Relaxed structures from a DFT study of these cases:
- N on O's site with added F near the interface of amorphous HfO2 on amorphous In2O3
- N on O's site near the interface of amorphous HfO2 on amorphous In2O3

They can include metastable forms and reference structures, such as a clean host or a free molecule. Learned potentials proposed many of the starting structures, and made any amorphous part.

A periodic cell (FHf40In52NO157, charge +3, net moment 1 μB), relaxed in r2SCAN:
251
Lattice="11 0 0 0 11 0 0 0 26.2338" pbc="T T T"
O 10.905 9.504 0.036
Hf 5.588 5.492 0.347
Hf 7.737 8.154 0.267
O 5.826 9.475 0.274
O 10.982 4.561 0.412
O 9.532 7.208 0.351
O 3.893 6.461 0.495
In 9.822 0.232 0.639
O 1.062 0.843 0.551
O 7.723 0.876 0.726
In 1.786 5.704 0.671
O 2.729 3.703 0.982
O 2.801 9.699 1.117
In 5.716 0.353 1.394
In 0.769 2.895 1.378
In 4.296 8.291 1.425
O 3.772 1.293 1.572
O 6.502 7.181 1.645
O 8.648 9.393 1.698
O 9.906 1.992 1.865
In 10.723 8.366 1.939
In 7.929 2.857 2.036
O 5.552 4.615 2.108
O 1.537 7.322 2.107
In 2.128 0.173 2.447
O 6.087 2.034 2.624
In 4.164 3.082 2.691
O 1.017 4.818 2.866
O 8.213 4.689 3.1
O 0.189 10.229 3.082
O 5.596 10.169 3.22
O 1.375 1.983 3.271
In 6.457 5.956 3.444
O 4.252 7.502 3.41
In 7.46 9.186 3.353
In 10.132 5.361 3.571
O 10.001 7.474 3.748
In 2.343 6.478 3.823
In 10.297 1.426 3.883
O 8.253 1.943 4.05
O 3.475 4.538 4.176
In 6.309 0.958 4.53
O 7.124 7.577 4.52
O 2.671 10.56 4.468
O 4.307 2.012 4.609
In 1.553 3.637 4.636
O 10.417 3.446 4.711
In 4.217 9.062 4.846
O 7.83 10.423 4.961
In 0.79 9.622 5.056
O 2.217 8.07 5.333
In 8.263 3.595 5.384
O 6.351 5.024 5.374
O 9.18 5.496 5.643
O 1.246 5.612 5.568
O 10.678 0.474 5.679
In 8.935 7.525 5.655
In 4.752 3.732 5.793
In 3.164 0.893 6.076
O 6.66 2.426 6.141
O 5.081 10.714 6.138
O 1.785 2.595 6.437
O 10.334 8.905 6.471
In 8.944 10.581 6.646
O 4.579 7.939 6.658
In 10.701 4.919 6.954
In 5.994 6.383 6.993
In 2.566 6.736 7.036
O 7.525 7.923 7.17
O 4.15 5.22 7.277
O 4.179 2.34 7.392
O 9.585 3.079 7.358
In 0.277 1.56 7.494
O 1.864 10.89 7.511
In 5.975 1.372 7.771
In 5.707 9.381 7.832
O 1.476 5.011 8.127
O 7.384 10.802 8.086
O 10.007 6.518 8.226
O 10.083 0.057 8.391
In 2.857 3.558 8.43
O 7.215 5.238 8.51
In 0.234 9.175 8.505
O 1.656 7.662 8.695
O 4.7 0.008 8.97
In 8.179 7.176 9.064
In 8.555 3.453 9.205
O 5.95 7.84 9.196
O 1.419 2.129 9.31
O 6.612 2.487 9.449
In 2.641 0.339 9.49
In 0.51 6.005 9.679
O 9.418 8.829 9.787
O 10.226 4.33 9.959
In 5.892 4.662 10.005
In 8.609 10.824 10.004
O 4.047 3.777 10.12
O 1.192 10.052 10.24
O 9.21 1.819 10.601
In 5.559 1.056 10.748
O 6.638 10.223 10.931
In 0.255 2.839 11.014
In 5.817 8.168 11.234
O 3.583 1.066 11.253
O 1.496 4.707 11.297
O 5.098 6.134 11.309
O 7.715 7.139 11.256
O 7.487 4.341 11.363
O 0.138 7.08 11.422
In 3.486 4.933 11.801
In 1.393 8.8 11.77
In 9.359 8.208 11.911
O 8.952 10.305 12.175
In 8.281 2.706 12.36
O 6.547 1.509 12.53
O 0.949 1.725 12.717
N 2.793 7.517 12.712
O 10.17 3.728 12.827
In 0.204 5.502 12.911
In 7.459 5.757 12.922
O 3.922 8.128 12.919
In 3.032 1.967 13.006
F 2.312 10.294 12.99
O 4.335 3.63 13.217
In 7.086 10.616 13.156
O 2.659 6.327 13.318
O 6.185 8.79 13.281
O 10.95 8.851 13.295
O 9.248 6.752 13.56
In 10.233 10.781 13.736
O 9.233 1.632 13.956
O 1.609 3.979 14.14
O 7.326 3.796 14.21
O 5.701 6.064 14.153
Hf 0.174 2.655 14.527
O 3.718 1.044 14.725
Hf 5.043 7.961 14.782
Hf 5.386 4.169 14.885
O 0.472 6.164 14.932
O 9.05 9.44 15.02
O 0.524 0.585 15.12
Hf 10.352 7.824 15.125
In 2.286 10.504 15.068
O 7.029 0.414 15.216
Hf 2.283 5.431 15.503
Hf 8.058 2.341 15.58
O 9.763 3.699 15.618
O 1.171 8.725 15.589
O 4.089 9.614 15.763
O 3.639 3.945 15.919
O 6.606 8.261 15.901
O 3.456 7.068 15.959
Hf 5.085 0.603 16.19
O 6.005 2.589 16.24
O 9.302 1.03 16.517
O 1.057 2.488 16.519
O 9.187 6.626 16.527
O 6.091 5.329 16.668
Hf 8.275 10.302 16.707
Hf 7.253 7.026 17.239
Hf 2.395 8.432 17.184
Hf 9.499 4.721 17.31
Hf 0.212 0.753 17.416
O 1.834 5.089 17.381
O 10.294 9.873 17.416
O 6.149 10.425 17.439
O 1.904 10.475 17.443
O 8.153 3.21 17.485
O 3.905 1.201 17.675
Hf 2.673 3.09 17.655
O 0.823 7.471 18.047
O 8.248 8.625 18.043
Hf 6.402 3.987 18.084
O 4.506 3.557 18.513
O 7.856 5.468 18.528
O 10.744 4.438 18.759
O 8.139 10.961 18.767
O 1.627 1.599 18.902
O 6.154 7.622 18.992
Hf 10.226 8.524 18.976
O 3.211 9.028 18.958
O 10.217 1.56 19.058
Hf 6.663 9.656 19.197
Hf 3.068 0.107 19.294
Hf 1.358 5.829 19.383
O 2.24 3.864 19.595
O 3.228 6.398 19.606
O 9.101 7.217 20.027
Hf 0.332 2.926 20.124
O 4.954 10.314 20.137
O 6.174 4.467 20.187
O 10.459 9.959 20.303
Hf 8.989 0.67 20.432
Hf 7.234 6.367 20.439
Hf 4.213 3.602 20.518
O 0.544 7.547 20.548
Hf 4.03 7.909 20.507
O 3.909 1.606 20.636
O 7.219 1.817 20.675
O 0.404 4.935 21.133
O 7.305 10.198 21.093
O 2.011 10.735 21.128
O 9.665 2.493 21.358
O 8.579 5.077 21.353
O 5.552 7.045 21.426
Hf 5.724 0.701 21.628
Hf 0.891 9.161 21.801
O 1.223 2.465 21.925
Hf 7.491 3.49 21.884
O 3.294 4.686 21.916
Hf 9.998 6.515 21.891
O 2.79 8.14 22.014
O 7.896 7.51 22.147
O 5.408 2.811 22.248
O 9.354 0.142 22.414
O 10.065 8.526 22.681
Hf 2.523 1.059 22.813
O 4.273 10.936 22.767
Hf 8.143 9.563 22.919
Hf 1.421 4.426 22.982
O 6.444 4.937 23.004
O 0.808 6.476 23.086
Hf 10.277 1.77 23.303
O 6.82 0.388 23.497
Hf 6.418 6.924 23.455
O 8.272 2.893 23.596
Hf 4.479 4.402 23.587
O 6.197 8.933 23.631
O 0.849 0.545 23.734
O 3.028 2.819 23.79
O 4.529 6.476 23.875
O 1.187 9.019 23.871
O 10.873 3.625 23.973
O 9.416 6.245 23.973
Hf 2.607 7.292 24.024
O 2.562 5.205 24.465
Hf 5.02 10.312 24.588
Hf 10.487 7.879 24.761
O 8.601 9.015 24.841
O 3.138 0.461 24.878
O 3.536 8.922 24.926
O 9.388 1.136 25.024
Hf 7.444 1.782 25.118
In 9.446 4.627 25.277
O 6.898 6.58 25.413
O 5.05 3.906 25.47
O 5.494 1.143 25.582
O 1.269 7.284 25.615
Hf 1.808 10.116 25.586
In 3.578 2.281 25.864
O 7.842 3.602 26.209

A periodic cell (FHf40In52NO157, charge +2, net moment 2 μB), relaxed in r2SCAN:
251
Lattice="11 0 0 0 11 0 0 0 26.2338" pbc="T T T"
O 10.905 9.503 -0.002
Hf 7.731 8.159 0.215
O 5.849 9.498 0.23
Hf 5.49 5.543 0.267
O 9.535 7.192 0.295
O 10.957 4.595 0.412
O 1.075 0.858 0.526
O 3.82 6.519 0.539
In 9.834 0.234 0.619
O 7.734 0.877 0.723
In 1.751 5.74 0.701
O 2.71 3.716 0.966
O 2.807 9.719 1.088
In 0.762 2.908 1.337
In 5.726 0.38 1.353
In 4.325 8.344 1.432
O 3.785 1.315 1.556
O 6.462 7.279 1.653
O 8.664 9.385 1.657
O 9.907 2.01 1.837
In 10.704 8.391 1.906
In 7.931 2.885 1.999
O 5.55 4.671 2.045
O 1.502 7.365 2.129
In 2.128 0.193 2.41
O 6.092 2.07 2.596
In 4.177 3.124 2.649
O 1.015 4.861 2.857
O 8.2 4.715 3.094
O 0.182 10.263 3.059
O 1.375 2.013 3.243
O 5.602 10.194 3.179
In 7.453 9.184 3.299
In 6.426 5.991 3.42
O 4.247 7.53 3.416
In 10.124 5.395 3.559
O 9.954 7.502 3.713
In 2.347 6.519 3.821
In 10.301 1.462 3.856
O 8.258 1.979 4.036
O 3.49 4.565 4.146
O 2.686 10.594 4.435
In 6.331 0.979 4.502
O 7.097 7.609 4.513
O 4.336 2.047 4.592
In 1.557 3.671 4.606
O 10.413 3.482 4.694
In 4.231 9.094 4.842
O 7.851 10.426 4.921
In 0.8 9.67 5.029
O 2.221 8.119 5.331
In 8.265 3.649 5.365
O 6.369 5.055 5.377
O 1.273 5.645 5.561
In 8.909 7.572 5.622
O 10.697 0.527 5.656
O 9.204 5.544 5.66
In 4.764 3.754 5.775
In 3.187 0.937 6.037
O 6.682 2.445 6.134
O 5.103 10.739 6.112
O 1.821 2.636 6.397
O 10.332 8.941 6.438
O 4.605 7.947 6.636
In 8.964 10.637 6.609
In 10.742 4.984 6.97
In 2.601 6.783 7.02
In 6.001 6.368 7.066
O 4.161 5.229 7.235
O 7.538 7.919 7.202
O 4.194 2.358 7.432
O 9.64 3.152 7.402
In 0.308 1.638 7.476
O 1.883 10.943 7.457
In 6.007 1.39 7.765
In 5.743 9.357 7.826
O 1.533 5.078 8.133
O 7.411 10.806 8.073
O 10.11 0.121 8.342
O 10.099 6.547 8.269
In 2.938 3.65 8.476
In 0.272 9.23 8.458
O 7.265 5.232 8.575
O 1.722 7.748 8.672
O 4.749 10.957 8.932
In 8.269 7.176 9.06
O 5.851 7.711 9.153
O 1.47 2.22 9.294
In 8.651 3.518 9.281
In 2.693 0.41 9.394
O 6.621 2.482 9.479
In 0.651 6.084 9.72
O 9.501 8.868 9.737
O 10.37 4.409 10.016
In 8.686 10.849 9.98
In 5.971 4.61 10.112
O 3.996 4.224 10.158
O 1.209 10.187 10.167
O 9.284 1.853 10.599
In 5.649 0.928 10.715
O 6.695 10.085 10.877
O 3.667 1.257 11.058
In 0.334 2.899 11.053
O 7.834 7.21 11.201
In 5.856 8.091 11.171
O 7.686 4.311 11.311
O 0.308 7.23 11.422
O 1.628 4.896 11.506
O 5.506 6.02 11.718
In 1.457 8.959 11.708
In 9.487 8.255 11.89
O 3.299 7.775 11.965
In 3.613 5.128 12.081
O 8.986 10.316 12.105
In 8.285 2.649 12.395
O 6.645 1.339 12.47
O 1.046 1.79 12.717
O 10.197 3.724 12.849
F 2.534 10.424 12.802
In 3.136 1.94 12.905
In 7.568 5.776 12.852
In 0.18 5.554 12.968
O 4.469 3.506 13.146
N 3.2 8.002 13.22
O 5.731 8.783 13.186
In 7.065 10.406 13.159
O 0.113 9.002 13.336
O 9.404 6.759 13.454
In 10.156 10.809 13.752
O 9.252 1.64 13.987
O 7.264 3.685 14.202
O 4 5.858 14.212
O 1.539 4.088 14.251
Hf 0.201 2.671 14.52
O 6.485 6.244 14.604
O 3.671 1.065 14.679
O 8.813 9.341 14.673
O 0.765 6.461 14.786
Hf 4.857 7.858 14.838
Hf 5.338 4.261 14.857
In 2.317 10.46 14.906
O 6.949 0.348 15.12
O 0.539 0.557 15.112
Hf 10.481 7.983 15.191
Hf 8.001 2.239 15.602
Hf 2.414 5.478 15.552
O 1.31 8.82 15.65
O 9.735 3.601 15.655
O 4.1 9.675 15.712
O 6.434 8.46 15.902
O 3.6 3.824 15.966
Hf 5.012 0.609 16.169
O 5.955 2.571 16.228
O 9.247 6.46 16.266
O 3.426 7.179 16.32
O 9.188 0.794 16.524
Hf 8.098 10.033 16.519
O 0.963 2.432 16.569
Hf 7.265 6.783 16.58
O 5.796 5.293 16.741
O 10.084 9.28 16.885
Hf 9.463 4.661 17.312
Hf 0.149 0.773 17.385
O 1.772 5.03 17.401
Hf 2.259 8.432 17.406
O 8.098 3.168 17.491
O 6.28 10.668 17.482
O 3.721 1.082 17.607
Hf 2.615 3.081 17.663
O 7.915 8.308 17.844
O 1.592 10.38 17.775
Hf 6.31 3.929 18.054
O 0.669 7.428 18.091
O 7.734 5.55 18.3
O 4.463 3.365 18.554
O 10.668 4.398 18.802
O 8.524 10.363 18.778
O 1.544 1.622 18.93
Hf 9.954 8.583 18.851
O 10.125 1.535 19.01
O 3.21 9.006 19.145
Hf 6.609 9.63 19.146
Hf 2.98 0.102 19.363
Hf 1.254 5.779 19.4
O 5.872 7.787 19.358
O 3.174 6.278 19.548
O 2.186 3.849 19.639
O 9.096 7.162 19.932
O 4.998 10.639 19.932
Hf 0.289 2.879 20.139
O 6.161 4.444 20.103
O 10.54 9.885 20.243
Hf 7.176 6.374 20.267
Hf 8.982 0.57 20.409
Hf 4.143 3.603 20.532
Hf 4.062 7.652 20.525
O 7.238 1.764 20.564
O 0.54 7.404 20.619
O 3.711 1.642 20.771
O 7.251 10.198 21.037
O 0.34 4.875 21.176
O 1.974 10.694 21.189
O 9.627 2.44 21.324
O 8.481 5.087 21.294
O 5.504 6.653 21.54
Hf 5.678 0.726 21.552
Hf 0.891 9.058 21.747
Hf 7.491 3.446 21.826
Hf 9.942 6.493 21.851
O 1.136 2.421 21.979
O 3.254 4.694 21.951
O 7.836 7.55 21.998
O 5.417 2.798 22.15
O 2.813 8.011 22.058
O 9.362 0.087 22.355
O 10.045 8.489 22.636
O 4.287 10.874 22.71
Hf 2.522 1.023 22.803
Hf 8.089 9.527 22.879
Hf 1.37 4.407 23.016
O 6.5 4.758 23.174
O 0.665 6.415 23.205
Hf 10.275 1.734 23.276
Hf 6.553 6.772 23.42
O 6.814 0.296 23.467
O 8.268 2.757 23.502
Hf 4.477 4.379 23.601
O 6.2 8.804 23.633
O 0.857 0.534 23.796
O 3.024 2.799 23.784
O 1.184 8.982 23.832
O 9.209 6.258 23.901
O 10.811 3.602 24
Hf 2.654 7.271 24.048
O 4.639 6.399 24.063
O 2.557 5.199 24.459
Hf 5.056 10.274 24.531
Hf 10.492 7.845 24.704
O 3.174 0.425 24.84
O 8.608 8.999 24.793
O 3.545 8.901 24.911
O 9.384 1.067 24.99
Hf 7.461 1.746 25.082
In 9.419 4.683 25.272
O 5.509 1.128 25.533
O 4.994 3.88 25.504
O 6.934 6.539 25.457
Hf 1.803 10.101 25.529
O 1.279 7.309 25.615
In 3.555 2.252 25.848
O 7.878 3.55 26.149

A periodic cell (FHf40In52NO157, charge +1, net moment 1 μB), relaxed in r2SCAN:
251
Lattice="11 0 0 0 11 0 0 0 26.2338" pbc="T T T"
Hf 7.736 8.12 0.206
O 5.842 9.458 0.246
Hf 5.574 5.48 0.305
O 9.54 7.148 0.268
O 10.992 4.567 0.4
O 1.071 0.832 0.544
O 3.888 6.447 0.511
In 9.842 0.219 0.623
In 1.806 5.693 0.597
O 7.739 0.86 0.729
O 2.729 3.678 0.971
O 2.8 9.684 1.089
In 5.732 0.34 1.372
In 0.772 2.897 1.379
In 4.31 8.289 1.397
O 3.791 1.277 1.571
O 6.501 7.176 1.614
O 8.675 9.339 1.648
O 9.911 1.984 1.865
In 10.741 8.332 1.883
In 7.934 2.862 2.022
O 5.588 4.601 2.079
O 1.541 7.276 2.068
In 2.131 0.157 2.423
O 6.106 2.015 2.621
In 4.193 3.074 2.677
O 1.031 4.78 2.869
O 8.249 4.712 3.037
O 0.205 10.198 3.044
O 5.618 10.166 3.204
O 1.382 1.966 3.262
In 7.483 9.19 3.306
In 6.486 5.948 3.424
O 4.269 7.501 3.381
In 10.157 5.339 3.574
O 10.062 7.458 3.723
In 2.369 6.457 3.784
In 10.3 1.439 3.889
O 8.261 1.994 4.07
O 3.511 4.528 4.153
In 6.341 0.958 4.544
O 7.18 7.577 4.467
O 2.688 10.57 4.468
O 4.344 2.017 4.626
In 1.587 3.618 4.631
O 10.443 3.437 4.738
In 4.241 9.062 4.821
O 7.902 10.438 4.902
In 0.808 9.606 5.013
O 2.248 8.061 5.282
O 6.404 5.03 5.384
In 8.294 3.605 5.453
O 9.233 5.501 5.646
O 1.299 5.597 5.557
In 8.98 7.533 5.611
O 10.729 0.485 5.669
In 4.792 3.732 5.798
In 3.206 0.886 6.099
O 5.109 10.707 6.12
O 6.685 2.42 6.179
O 1.838 2.578 6.421
O 10.382 8.91 6.45
O 4.628 7.933 6.613
In 9 10.575 6.618
In 10.77 4.941 6.972
In 2.628 6.74 6.991
In 6.031 6.369 7.076
O 7.595 7.916 7.137
O 4.191 5.214 7.24
O 4.211 2.347 7.448
O 9.639 3.123 7.414
In 0.334 1.605 7.509
O 1.9 10.902 7.561
In 6.015 1.388 7.835
In 5.756 9.355 7.822
O 7.427 10.803 8.024
O 1.557 5.028 8.135
O 10.12 6.52 8.223
O 10.14 0.106 8.358
In 2.956 3.606 8.521
In 0.346 9.243 8.527
O 7.285 5.193 8.56
O 1.75 7.713 8.62
In 8.299 7.175 9.015
O 4.748 10.945 8.972
O 5.968 7.678 9.083
O 1.491 2.176 9.348
In 8.646 3.523 9.299
In 2.679 0.313 9.537
O 6.621 2.457 9.546
In 0.672 6.096 9.688
O 9.529 8.858 9.682
In 8.697 10.859 9.95
O 10.372 4.441 9.987
In 5.982 4.623 10.122
O 4.009 4.224 10.179
O 1.235 10.053 10.352
O 9.313 1.876 10.606
In 5.657 0.873 10.8
O 6.821 10.12 10.789
In 0.323 2.955 11.041
O 7.901 7.21 11.148
In 5.95 8.157 11.123
O 3.67 1.203 11.167
O 7.702 4.32 11.312
O 0.348 7.201 11.41
O 1.641 4.873 11.509
O 3.886 8.521 11.475
O 5.531 6.04 11.7
In 9.556 8.283 11.826
In 1.669 8.781 11.909
O 9.113 10.367 12.036
In 3.627 5.182 12.09
In 8.277 2.664 12.413
O 6.702 1.28 12.521
O 0.935 1.755 12.704
N 3.49 8.076 12.724
In 7.566 5.836 12.818
O 10.19 3.752 12.851
In 3.08 1.957 12.969
In 0.166 5.58 12.955
F 2.302 10.553 13.027
O 4.438 3.522 13.15
O 6.043 8.767 13.195
In 10.602 0.068 13.272
O 0.06 9.024 13.312
In 7.315 10.403 13.253
O 9.395 6.804 13.423
O 9.266 1.612 13.981
O 7.242 3.698 14.189
O 1.536 4.067 14.247
O 3.946 5.908 14.183
Hf 0.139 2.726 14.582
O 6.448 6.243 14.565
Hf 4.844 7.927 14.623
O 8.776 9.372 14.689
O 3.58 1.229 14.806
Hf 5.32 4.301 14.841
O 0.726 6.486 14.766
O 0.471 0.612 15.114
Hf 10.432 8.088 15.125
O 6.951 0.416 15.159
In 2.287 10.582 15.151
Hf 2.385 5.53 15.532
O 4.171 9.757 15.511
Hf 7.99 2.273 15.589
O 9.7 3.676 15.647
O 1.287 8.825 15.614
O 6.361 8.479 15.887
O 3.581 3.885 15.973
Hf 5.034 0.641 16.139
O 5.941 2.62 16.225
O 9.202 6.526 16.249
O 3.383 7.24 16.275
Hf 7.196 6.841 16.529
Hf 8.105 10.088 16.495
O 9.146 0.872 16.581
O 0.902 2.459 16.608
O 5.762 5.328 16.724
O 10.112 9.409 16.901
Hf 9.425 4.745 17.309
Hf 0.091 0.761 17.373
O 1.743 5.061 17.391
Hf 2.187 8.396 17.381
O 8.08 3.233 17.475
O 6.259 10.689 17.489
O 3.757 1.102 17.624
Hf 2.597 3.107 17.635
O 1.674 10.432 17.608
O 7.918 8.359 17.807
Hf 6.283 3.968 18.027
O 0.594 7.425 18.089
O 7.691 5.599 18.29
O 4.436 3.408 18.544
O 10.629 4.418 18.8
Hf 9.902 8.604 18.819
O 8.505 10.386 18.8
O 1.525 1.602 18.93
O 10.106 1.54 19.025
O 3.128 9.02 19.112
Hf 6.603 9.635 19.122
Hf 2.977 0.115 19.321
O 5.861 7.787 19.303
Hf 1.224 5.781 19.393
O 3.143 6.304 19.528
O 2.161 3.851 19.622
O 9.067 7.183 19.93
O 4.966 10.576 19.959
Hf 0.271 2.881 20.123
O 6.148 4.442 20.1
Hf 7.157 6.378 20.248
O 10.556 9.888 20.201
Hf 8.962 0.583 20.418
Hf 4.131 3.602 20.52
Hf 4.047 7.692 20.469
O 7.219 1.763 20.573
O 0.528 7.389 20.622
O 3.728 1.637 20.738
O 7.233 10.198 21.042
O 0.32 4.868 21.177
O 1.968 10.709 21.185
O 9.61 2.45 21.332
O 8.465 5.091 21.279
Hf 5.66 0.715 21.544
O 5.481 6.684 21.493
Hf 0.883 9.065 21.713
Hf 7.471 3.454 21.822
Hf 9.93 6.492 21.837
O 3.232 4.682 21.948
O 1.125 2.421 21.971
O 7.819 7.547 22.007
O 2.809 8.039 22.017
O 5.397 2.797 22.153
O 9.361 0.081 22.355
O 10.038 8.49 22.617
O 4.276 10.89 22.726
Hf 2.496 1.018 22.802
Hf 8.079 9.523 22.875
Hf 1.356 4.402 23.009
O 6.472 4.772 23.149
O 0.691 6.425 23.18
Hf 10.258 1.742 23.278
Hf 6.486 6.79 23.384
O 6.808 0.298 23.483
O 8.24 2.758 23.506
Hf 4.46 4.367 23.598
O 6.184 8.817 23.629
O 0.841 0.552 23.809
O 3.011 2.791 23.788
O 1.178 9 23.803
O 9.26 6.244 23.893
O 10.794 3.607 23.994
O 4.579 6.408 23.968
Hf 2.638 7.276 23.993
O 2.53 5.193 24.482
Hf 5.045 10.274 24.536
Hf 10.495 7.841 24.677
O 8.606 8.982 24.785
O 3.162 0.412 24.853
O 3.539 8.889 24.898
O 9.376 1.076 25
Hf 7.453 1.743 25.09
In 9.424 4.697 25.298
O 6.92 6.528 25.403
O 5.006 3.862 25.49
Hf 1.798 10.077 25.532
O 5.506 1.108 25.558
O 1.292 7.33 25.592
In 3.559 2.231 25.856
O 7.862 3.565 26.166
O 10.898 9.481 26.227

A periodic cell (FHf40In52NO157), relaxed in r2SCAN:
251
Lattice="11 0 0 0 11 0 0 0 26.2338" pbc="T T T"
Hf 7.725 8.168 0.196
O 5.859 9.504 0.222
Hf 5.496 5.546 0.26
O 9.534 7.189 0.275
O 10.966 4.592 0.387
O 1.077 0.857 0.536
O 3.826 6.524 0.531
In 9.841 0.238 0.615
In 1.761 5.731 0.647
O 7.738 0.879 0.724
O 2.71 3.709 0.966
O 2.805 9.704 1.099
In 5.73 0.379 1.351
In 0.758 2.919 1.362
In 4.343 8.345 1.434
O 3.782 1.305 1.558
O 6.458 7.28 1.649
O 8.66 9.37 1.657
O 9.904 2.005 1.849
In 10.694 8.366 1.897
In 7.928 2.882 1.999
O 5.543 4.668 2.041
O 1.479 7.314 2.112
In 2.124 0.178 2.42
O 6.089 2.064 2.601
In 4.176 3.113 2.652
O 0.998 4.806 2.849
O 8.218 4.731 3.025
O 0.178 10.233 3.049
O 1.366 1.985 3.25
O 5.599 10.181 3.17
In 7.448 9.167 3.299
In 6.455 5.96 3.418
O 4.232 7.521 3.407
In 10.126 5.369 3.578
O 9.967 7.484 3.724
In 2.34 6.483 3.8
In 10.284 1.442 3.868
O 8.239 1.985 4.046
O 3.48 4.539 4.141
In 6.316 0.959 4.516
O 7.109 7.584 4.501
O 2.666 10.569 4.451
O 4.323 2.017 4.599
In 1.55 3.639 4.616
O 10.406 3.448 4.702
In 4.21 9.063 4.852
O 7.848 10.421 4.912
In 0.776 9.627 5.024
O 2.208 8.08 5.307
In 8.265 3.596 5.439
O 6.383 5.012 5.378
O 1.239 5.614 5.534
O 9.197 5.505 5.644
In 8.909 7.533 5.639
O 10.679 0.486 5.654
In 4.763 3.722 5.779
In 3.17 0.896 6.071
O 5.078 10.704 6.122
O 6.661 2.392 6.166
O 1.8 2.575 6.384
O 10.329 8.907 6.444
O 4.593 7.916 6.632
In 8.952 10.583 6.622
In 10.72 4.941 6.979
In 2.588 6.734 6.995
In 5.986 6.327 7.114
O 4.142 5.2 7.193
O 7.535 7.884 7.193
O 4.175 2.339 7.438
O 9.59 3.104 7.367
In 0.297 1.597 7.484
O 1.861 10.902 7.502
In 5.968 1.351 7.808
In 5.714 9.317 7.85
O 1.53 5.017 8.093
O 7.379 10.765 8.06
O 10.091 0.103 8.347
O 10.057 6.478 8.272
In 2.938 3.611 8.525
In 0.299 9.228 8.5
O 7.249 5.165 8.573
O 1.688 7.684 8.616
O 4.695 10.915 8.958
In 8.236 7.151 9.084
O 5.871 7.643 9.121
O 1.458 2.17 9.296
In 8.646 3.469 9.285
In 2.642 0.353 9.491
O 6.587 2.413 9.524
In 0.651 6.019 9.694
O 9.508 8.847 9.678
O 10.411 4.316 9.923
In 8.632 10.803 9.97
O 3.993 4.367 10.107
In 5.996 4.51 10.161
O 1.262 10.028 10.263
O 9.276 1.803 10.59
In 5.592 0.848 10.779
O 6.654 10.025 10.857
O 3.635 1.371 11.067
In 0.333 2.864 11.065
O 7.86 7.282 11.192
In 5.651 8.007 11.158
O 7.791 4.268 11.266
O 0.354 7.147 11.396
O 1.625 4.777 11.49
O 3.529 7.534 11.635
O 5.684 5.911 11.744
In 1.838 8.649 11.673
In 9.607 8.257 11.826
In 3.609 5.393 11.991
O 9.018 10.288 12.044
In 8.285 2.609 12.401
O 6.67 1.271 12.47
O 1.005 1.67 12.726
F 2.839 10.227 12.69
O 10.213 3.69 12.833
In 7.636 5.811 12.767
In 3.101 2.12 12.927
In 0.212 5.516 12.959
O 4.461 3.643 13.073
O 5.769 8.737 13.155
In 7.136 10.338 13.165
O 0.286 9.021 13.266
O 9.465 6.777 13.419
In 10.328 10.863 13.54
O 9.268 1.594 13.982
O 7.257 3.613 14.168
O 1.538 4.063 14.249
O 3.986 5.951 14.157
Hf 0.19 2.654 14.547
O 6.566 6.188 14.563
O 8.897 9.405 14.598
O 3.568 1.219 14.713
O 0.833 6.516 14.712
Hf 4.964 7.777 14.724
In 2.313 10.462 14.712
Hf 5.354 4.267 14.797
O 6.95 0.347 15.099
O 0.548 0.543 15.119
Hf 10.543 8.046 15.137
N 4.222 9.694 15.296
Hf 2.441 5.535 15.542
Hf 7.972 2.205 15.588
O 9.722 3.601 15.62
O 1.333 8.887 15.696
O 3.618 3.89 15.944
O 6.488 8.431 15.859
Hf 4.941 0.565 16.167
O 5.944 2.598 16.218
O 9.301 6.457 16.241
O 3.438 7.206 16.288
O 9.191 0.801 16.54
Hf 7.322 6.777 16.545
Hf 8.127 10.04 16.468
O 0.934 2.46 16.578
O 5.82 5.33 16.702
O 3.941 9.745 16.764
O 10.062 9.249 16.856
Hf 9.486 4.657 17.283
Hf 0.136 0.785 17.385
O 1.751 5.071 17.377
Hf 2.329 8.491 17.424
O 8.104 3.181 17.466
O 6.382 10.774 17.463
O 3.665 1.212 17.634
Hf 2.621 3.101 17.639
O 7.901 8.312 17.845
O 1.454 10.363 17.945
Hf 6.308 3.95 18.002
O 0.67 7.443 18.118
O 7.755 5.559 18.278
O 4.451 3.474 18.539
O 10.661 4.415 18.808
Hf 9.981 8.597 18.833
O 8.558 10.356 18.786
O 1.518 1.667 18.939
O 10.11 1.555 19.017
Hf 6.616 9.67 19.097
Hf 2.943 0.139 19.343
O 3.122 9.016 19.293
Hf 1.249 5.812 19.37
O 5.86 7.832 19.391
O 2.179 3.876 19.63
O 3.19 6.265 19.561
O 9.129 7.161 19.918
O 4.994 10.703 19.862
Hf 0.284 2.905 20.132
O 6.187 4.458 20.08
Hf 7.19 6.398 20.224
O 10.523 9.882 20.282
Hf 8.986 0.572 20.405
Hf 4.132 3.66 20.509
Hf 4.062 7.648 20.54
O 7.242 1.778 20.565
O 0.565 7.412 20.652
O 3.707 1.688 20.756
O 7.225 10.222 21.021
O 0.334 4.899 21.184
O 1.956 10.75 21.212
O 9.622 2.462 21.326
O 8.465 5.122 21.307
Hf 5.649 0.758 21.493
O 5.529 6.621 21.542
Hf 0.898 9.084 21.734
Hf 7.487 3.464 21.81
Hf 9.947 6.517 21.838
O 1.129 2.451 21.992
O 3.242 4.717 21.966
O 7.84 7.59 21.972
O 5.412 2.831 22.128
O 2.833 8.015 22.091
O 9.349 0.109 22.364
O 10.053 8.51 22.642
O 4.295 10.903 22.698
Hf 2.511 1.045 22.804
Hf 8.076 9.545 22.864
Hf 1.358 4.432 23.017
O 6.511 4.746 23.209
O 0.643 6.427 23.238
Hf 10.269 1.759 23.269
Hf 6.584 6.764 23.393
O 6.816 0.294 23.484
O 8.256 2.751 23.49
Hf 4.483 4.388 23.596
O 6.2 8.798 23.633
O 0.853 0.567 23.812
O 3.028 2.815 23.794
O 1.193 9.007 23.828
O 9.174 6.282 23.887
O 10.789 3.631 23.993
O 4.655 6.401 24.063
Hf 2.673 7.289 24.052
O 2.548 5.218 24.479
Hf 5.067 10.29 24.511
Hf 10.496 7.861 24.687
O 3.177 0.425 24.839
O 8.607 9.016 24.786
O 3.56 8.912 24.917
O 9.39 1.091 24.998
Hf 7.465 1.749 25.072
In 9.404 4.715 25.273
O 5.509 1.137 25.539
O 4.985 3.885 25.506
O 6.937 6.544 25.453
Hf 1.808 10.1 25.534
O 1.289 7.349 25.616
In 3.553 2.252 25.848
O 7.876 3.557 26.144
O 10.902 9.507 26.231
